CuAg3Co3Ir (No. 115)
functional: PET-OMat-S (machine-learned potential)
V/N: 14 Å³ per atom

GaY2Sc2P5 (No. 166)
functional: PET-OMAD-S (machine-learned potential)
elastic stiffness coefficient c11: 121.5 GPa
elastic stiffness coefficient c12: 90.83 GPa
elastic stiffness coefficient c13: 62.46 GPa
elastic stiffness coefficient c33: 148.7 GPa
elastic stiffness coefficient c44: -44.50 GPa

Ga2AgLiSe4 (No. 82)
functional: HSE06 hybrid DFT
B0: 46 GPa

CuRu5Nb4 (No. 12)
functional: DFT (PBEsol)
B0: 247 GPa

germanium disulfide (No. 205)
functional: r2SCAN-L
remark: doubtful: it includes the strain energy of another functional's geometry
relative energy vs. the P3121 polymorph: 354.6 meV/atom

HfTiFe4 (P-3m1)
functional: optB86b-vdW+SOC
remark: doubtful
magnetic moment: 1.0 Bohr magnetons per atom

Mg6GeO8 (No. 225), +1.6% biaxial strain in the (001) plane, other dimensions held
functional: r2SCAN meta-GGA
remark: doubtful: two programs disagree under PBEsol
orientationally averaged effective hole mass (harmonic average): 1.245 m₀

ordered Ba0.75Sr0.25O (No. 65)
functional: TPSS
orientationally averaged effective hole mass (harmonic average): 0.967 m₀